Simulation summary

AlGaIn2O6 (Cm, monoclinic) by RPBE => calculated direct band gap 1.687 eV
ordered AlP0.5As0.5 (P3m1, trigonal) by PET-OMat-S (machine-learned potential) => bulk elastic modulus 74 GPa